{"compound": "a bilayer of GaSe-type GaInTe2 (Te-Ga-In-Te from the bottom) in AbbA BccB stacking", "system": "sites lettered from the bottom, anions in capitals", "method": "rev-vdW-DF2 with spin-orbit coupling", "remark": "not checked against measurements", "valence band maximum relative to the vacuum above (at 0.12 of the way from Γ to K) [eV]": -5.126, "share of the valence band maximum on layer 1 from the bottom [%]": 38, "share of the valence band maximum on layer 2 from the bottom [%]": 62, "conduction band minimum relative to the vacuum above (at Γ) [eV]": -4.467, "share of the conduction band minimum on layer 1 from the bottom [%]": 53, "share of the conduction band minimum on layer 2 from the bottom [%]": 47}
{"compound": "amorphous multicomponent oxide with In, Ga and Zn cations in a mole ratio of 1:1:2", "system": "O atom (bonded to 1 Ga and 3 Zn; 3.74 Å from the defect) at interstitial H (charge -1; as a hydroxyl; nearest metals Zn at 2.4 Å, Zn at 2.4 Å, Zn at 2.5 Å, Zn at 2.8 Å and In at 2.9 Å)", "method": "DFT (r2SCAN)", "remark": "such values missed their lab check; a learned potential made the glass; it may ionize in a larger cell; metals trap two of the electrons, and in HSE06 such forms are almost never as stable as charge +1; includes a lasting rearrangement of the glass", "quadrupole coupling C_Q of ¹⁷O [MHz]": -1.97, "field-gradient asymmetry η": 0.71}
{"compound": "Si–O bond-breaking reaction of the SiO2 model cluster Si(OSiH3)2F-OSiH3 with AcOH in water", "system": "3 further explicit waters, etchant at 1 mol/L, associative path", "method": "LC-ωPBE-D3(BJ)/SMD//B3LYP-D4", "remark": "this method missed its lab check", "Gibbs energy of the reactant complex relative to the separated reactants (25 °C) [kJ/mol]": 25.4, "Gibbs energy of the first transition state relative to the separated reactants (Si-O forms, 25 °C) [kJ/mol]": 61.1, "Gibbs energy of the intermediate relative to the separated reactants (adduct, 25 °C) [kJ/mol]": 56.4, "Gibbs energy of the second transition state relative to the separated reactants (Si-O breaks and H transfer, 25 °C) [kJ/mol]": 80.8, "Gibbs energy of the product complex relative to the separated reactants (25 °C) [kJ/mol]": 62.3}
{"compound": "(110)-oriented silicon with hydrogen surface termination outside the reaction site", "system": "band of the Si-H stretch of SiH bonded to three Si (mixed with the As-H stretch of AsH2 bonded to Ge; 2 modes per cell) at the reacting site after the step AsH3(g) → AsH2* + H* (at two bonded surface atoms (bare Ge and bare Ge)), 1.3 nm² cell", "method": "r²SCAN+rVV10", "remark": "the product may have lower forms", "mean length of the stretching bonds [Å]": 1.492, "Cartesian force constant between the bond's two atoms (along the bond) [eV/Å²]": 16.0, "share of the named motion in the band [%]": 73}
{"compound": "amorphous In-Ga-Zn oxide (In:Ga:Zn = 2:1:1)", "system": "O atom (bonded to 2 In and 2 Zn; 3.52 Å from the defect) at an O vacancy with one H 2.6 Å away (charge -1; as H on metal; the missing O was bonded to 2 In and 2 Zn; the metals nearest to the vacant site are Zn at 1.6 Å, In at 1.9 Å, In at 2.1 Å, Zn at 2.5 Å and Zn at 3.5 Å)", "method": "DFT (r2SCAN)", "remark": "such values missed their lab check; a learned potential made the glass; metals trap two of the electrons, and in HSE06 such forms are almost never as stable as charge +1", "quadrupole coupling C_Q of ¹⁷O [MHz]": -2.67, "field-gradient asymmetry η": 0.42}
{"compound": "monoclinic hafnia", "space_group": "P2_1/c", "system": "complex formed by the lithium interstitial and a titanium substitutional on hafnium, charge 0, spin 1/2, about C1 symmetry, nucleus: Ti with 7 O at 2.02 to 2.41 Å and 1 Li at 2.31 Å, part of the defect and with the most spin", "method": "DD-PBE0 on HSE06 geometries", "net spin on the atom (in its Voronoi cell) [electrons]": 0.873}
{"compound": "Cu/Re(0001) (single adatom, B step, triangular microfacet)", "method": "transition-state theory on PBEsol with r²SCAN+rVV10's prefactor", "remark": "the same calculation in r2SCAN+rVV10 missed its lab check on barriers; only a scale, as the barrier is under 3 kT", "rate per path of hopping on the terrace (400 °C) [s⁻¹]": 1.2e+11}
{"compound": "Si(OH)3-C2H5 cluster (modelling a low-k film, as deposited or after a plasma) undergoing H3O⁺-assisted hydrolysis of its Si-C bond in water", "system": "3 further explicit waters, etchant at 1 mol/L, an alternative to the lowest path found, direct path with no adduct", "method": "ωB97M-V/C-PCM//B3LYP-D4", "remark": "this method missed its lab check; probably too high, as the hydronium must stay beside the bond", "Gibbs energy barrier at 25 °C (largest rise from the reactants or any minimum reached first) [kJ/mol]": 178.7}
{"compound": "vacant O site near the interface of the HfO2/SiO2 stack on the (110) face of Si", "system": "1.9 Å into the amorphous SiO2 from interface 1, the upper (110) face of Si against SiO2, at a site bonded to 2 Si", "method": "DFT (r2SCAN)", "remark": "one site in one model; a metastable level in HSE06; a nearby site is lower; a lower state of another sort isn't counted; the defect moves or rebonds away from this site; not converged with the cell's size; the same calculation in HSE06 missed its lab check", "transition level above valence band of Si (+2/+1) [eV]": 0.17}
{"compound": "non-crystalline TiSi2O6", "system": "reaction Si-O + NH3 → Si-NH2 + H-O of one molecule with one Si-O bond, at one 1.61 Å bond picked for a low product, with the attacked Si bonded to 4 O, and the leaving O to 1 Si and 1 Ti at an angle of 159° to the bond", "method": "PBE0-D3(BJ) on r²SCAN+rVV10 geometries", "remark": "the same calculation in r2SCAN+rVV10 missed its lab check on reaction energies; a learned potential made the glass; other bonds change too; the search is unsure in glasses with a metal; includes a lasting rearrangement of the glass", "reaction energy (from the free gas and the empty glass, negative if favourable) [eV]": -0.81}
{"compound": "HZO (HfZrO4)", "space_group": "Pc", "system": "complex formed by an yttrium substitutional on hafnium and a lanthanum substitutional on zirconium, polar orthorhombic phase, Hf and Zr in alternate (001) planes, charge -1, spin 1/2, about C1 symmetry, nucleus: Y with 7 O at 2.19 to 2.31 Å, part of the defect, 4.5 Å from the atom with the most spin", "method": "PBEsol on HSE06 geometries", "remark": "this charge is never the stable one", "net spin on the atom (in its Voronoi cell) [electrons]": 0.000}
{"compound": "clean 4H-SiC (11-20)", "system": "surface C atom (bonded to H and 3 Si; level with the adsorbate-free surface's top heavy atom) beside reacted MeOH (split into CH3O (on Si) and H (on C)), coverage 0.93 per nm²", "method": "r²SCAN+rVV10", "remark": "other products may be lower", "bond length C-H [Å]": 1.09, "shortest bond length C-Si [Å]": 1.82, "longest bond length C-Si [Å]": 1.98}
{"compound": "Se-site-doped 2H-MoSe2 (P63/mmc) with an atomic ratio P/(Se + P) of 1.56% (5.0×10²⁰ cm⁻³)", "system": "bulk layered crystal, periodic array of neutral dopants, at the undoped r2SCAN+rVV10 lattice, no spin-orbit coupling", "method": "r²SCAN on r²SCAN+rVV10 geometries", "remark": "not checked against measurements", "spin splitting of the conduction band edge (minority minus majority) [eV]": 0.002}
{"compound": "bare Co(0001)", "system": "band of the symmetric Co-Cl stretch of Cl bonded to three Co (mixed with the motion of the slab's own bonds; one mode per cell) at the reacting site after the step MoO2Cl2 → MoO2Cl* + Cl*, 0.8 nm² cell", "method": "r²SCAN+rVV10", "remark": "such values missed their lab check in r2SCAN+rVV10; the product may have lower forms", "harmonic wavenumber [cm-1]": 313}
{"compound": "initially bare monoclinic WO3(001), after replacing 3.7 O per nm² by 2 Br each", "system": "1.08 nm² cell", "method": "r²SCAN+rVV10", "shift of the vacuum level from the unmodified surface (against the potential deep in the slab) [eV]": 0.07}
{"compound": "cleavage of the Si–N bond of the silicon nitride cluster model SiF3-NHSiF3 by HF in aqueous solution", "system": "3 further explicit waters, etchant at 1 mol/L, associative path", "method": "ωB97M-V/C-PCM//B3LYP-D4", "remark": "this method missed its lab check", "Gibbs energy of the fourth transition state relative to the separated reactants (Si-N breaks and H transfer, 25 °C) [kJ/mol]": -5.0, "Gibbs energy of the product complex relative to the separated reactants (25 °C) [kJ/mol]": -25.7}
{"compound": "HI* decomposition into H* and I* on the Si-terminated (10-12) surface of NbSi2 precovered with 7.8 F atoms per nm²", "system": "1.53 nm² cell", "method": "harmonic transition-state theory on RPBE//rev-vdW-DF2", "remark": "the layer has a lower arrangement that the search missed; the barrier may be too high, as the path starts above the reactants' lowest state; the surface itself rearranges; counts from the reactant's rearranged layer; the top may be too high, as its layer is in a higher form than the reactant's; any barrier to entering the layer is left out", "log10 of the reaction probability per collision from the gas (300 °C, if the layer doesn't block it)": -10.5}
{"compound": "Rh(C2H4)2(acac) adsorbed on Rh(211) precovered with 1.7 acac per nm²", "system": "1.78 nm² cell, acac: acetylacetonate", "method": "rev-vdW-DF2", "remark": "this method missed its lab check on clean surfaces", "adsorption energy (negative if bound) [eV]": -1.38}
{"compound": "outward hopping of atomic P at the Pd(111) facet", "system": "1.7 P atoms/nm², from its most stable site 2.15 to 4.3 Å deep to that up to 2.15 Å deep", "method": "RPBE on rescaled rev-vdW-DF2 geometries", "remark": "not checked against measurements", "overall barrier (without zero-point energy) [eV]": 2.10}
{"compound": "V_O with added N near the a-HfO2/a-SiO2 interface", "system": "2.7 Å into the amorphous HfO2 from interface 1", "method": "hybrid DFT (HSE06)", "remark": "one site in one model", "net spin moment (charge state +3) [μB]": 0.00, "length of the N atom's shortest bond, to O (charge state +3) [Å]": 1.416, "intrinsic atomic orbital (IAO) charge of the N atom (charge state +3) [e]": -0.20}
{"compound": "SrMoO3(001)/wz-GaN(0001)/SrMoO3(001) heterostructure in short circuit with MoO2 electrode termination at both interfaces", "system": "8 cation planes thick, cubic perovskite SrMoO3 strained to fit the film, abrupt single-domain model", "method": "LDA on r²SCAN+rVV10 geometries", "remark": "the same calculation in r2SCAN+rVV10 missed its lab check; a band edge is near the Fermi level in r2SCAN+rVV10, so carriers may spill into the film; includes any change in the interface's bonding", "change in the electron barrier on polarization switching (pointing away from the electrode minus toward it) [eV]": 1.09}
{"compound": "NH4⁺-assisted cleavage by F⁻ of the Si–O bond in a Si(OSiH3)(OH)F-OSiH3 cluster representing SiO2 in water", "system": "3 further explicit waters, etchant at 1 mol/L, its parts already together, associative path", "method": "B3LYP-D4/C-PCM", "remark": "this method missed its lab check", "Gibbs energy rise at 25 °C (between the two points that set ωB97M-V's barrier) [kJ/mol]": 59.4}
{"compound": "amorphous multicomponent oxide with In, Ga and Zn cations in a mole ratio of 2:1:2", "system": "O atom (bonded to 2 In and 1 Zn at 1.90 to 2.08 Å), defect-free, quenched sample 5", "method": "HSE06 on r²SCAN geometries", "remark": "such values missed their lab check; a learned potential made the glass", "quadrupole coupling C_Q of ¹⁷O [MHz]": 4.53}
{"compound": "reaction Al(N(CH3)2)2(Cp)* → Al(N(CH3)2)2* + (Cp)* on Al/Cu-terminated θ-CuAl2(101)", "method": "harmonic transition-state theory on optB88-vdW//rev-vdW-DF2", "remark": "the same calculation in rev-vdW-DF2 missed its lab check on barriers; the saddle has no imaginary mode on a rigid slab", "log10 of the backward rate constant in s⁻¹ (300 °C, per site at unit coverages)": 10.6, "log10 of the reaction probability per collision from the gas (300 °C)": 0.0}
{"compound": "pristine molybdenum (110) substrate", "system": "surface Mo atom (bonded to 10 Mo, and to N of the adsorbate; 0.2 Å above the adsorbate-free surface's top heavy atom) beside intact adsorbed HfCp(NMe2)3, coverage 0.89 per nm²", "method": "PBEsol ΔSCF on r²SCAN+rVV10 geometries", "remark": "its lab check passed, but had no case like this; partly dissociated, with a bond stretched by over 18%", "core-level Mo 3d5/2 binding energy (from the Fermi level, calibrated to one measured line) [eV]": 227.76, "core-level Mo 3d5/2 binding-energy shift (relative to the substrate's own line) [eV]": -0.13}
{"compound": "gaseous PtF4I2", "method": "ωB97X-D3(BJ)", "dipole moment [D]": 0.01}
{"compound": "vanadium trialuminide (VAl3)", "space_group": "I4/mmm", "system": "cleavage along the (110) plane, D022 structure, cut between atomic planes 1.32 Å apart, with Al outermost on one side and V and Al on the other", "method": "DFT (r2SCAN)", "density of broken bonds [per nm²]": 55.1, "longitudinal elastic stiffness along the plane's normal [GPa]": 323}
{"compound": "amorphous Ru35Ti65", "system": "melt-quenched", "method": "DFT (PBEsol)", "remark": "one sample is partly crystalline; a learned potential made the glass", "density [g/cm³]": 7.15}
{"compound": "Nb_6 on TiN(111):O, with O in all sites of the next N layer", "system": "lowest form found, unreacted with the surface", "method": "r²SCAN+rVV10", "remark": "this method missed its lab check; a larger cell may hold a lower, longer shape; rests on an intact structure that is metastable against reacting with the surface; an idealized termination", "energy to split into adsorbed clusters of 3 and 3 atoms [eV]": 1.36}
{"compound": "gaseous Co(CO)(NO)", "system": "name: carbonyl(nitrosyl)cobalt", "method": "G0W0@ωB97X-D3(BJ)//ωB97X-D3(BJ)", "remark": "not checked against measurements; spin-contaminated", "binding energy of occupied level 1 (counted from the highest, with levels of like energy grouped) [eV]": 7.8, "binding energy of occupied level 2 (counted from the highest, with levels of like energy grouped) [eV]": 8.2, "binding energy of occupied level 3 (counted from the highest, with levels of like energy grouped) [eV]": 8.5, "binding energy of occupied level 4 (counted from the highest, with levels of like energy grouped) [eV]": 8.7, "binding energy of occupied level 5 (counted from the highest, with levels of like energy grouped) [eV]": 8.9, "binding energy of occupied level 6 (counted from the highest, with levels of like energy grouped) [eV]": 9.4}
{"compound": "amorphous InGaZnO4 with 6.9 OH per nm²", "system": "reaction O-H* + AlEt3 → O-AlEt2* + C2H6 (first ligand exchange), 1.16 nm² cell", "method": "r²SCAN+rVV10", "remark": "one patch of a glass that a learned potential made", "highest occupied level of the slab (before the step, relative to vacuum) [eV]": -5.87, "lowest unoccupied level of the slab (before the step, relative to vacuum) [eV]": -4.00, "change in the cell's outward dipole (at the transition state, from the surface before the step) [e Å]": -0.14}
{"compound": "zinc blende aluminum arsenide", "system": "vacant arsenic site, net spin 1 μB at charge 0 and 0 μB at charge -1", "method": "HISS + one-dimensional multiphonon theory with HSE06 coupling", "remark": "one charge is never the lowest (negative U); other routes probably dominate; such values missed their lab check badly, and real capture can be far faster", "direct multiphonon capture cross-section at 300 K (electron capture at charge 0) [cm²]": 8e-20}